| Compound | System | Method | Remark | NQCC C_Q for ¹⁷O [MHz] |
|---|---|---|---|---|
| amorphous InGaZnO4 (a-InGaZnO4) | O atom (bonded to 2 In, 1 Ga and 1 Zn; 3.46 Å from the defect) at interstitial H (charge +1; as a hydroxyl; nearest metals Ga at 2.5 Å, Zn at 2.6 Å, Zn at 2.7 Å, In at 2.7 Å and Zn at 3.1 Å) | LAK on r²SCAN geometries | such values missed their lab check; a learned potential made the glass | 3.57 |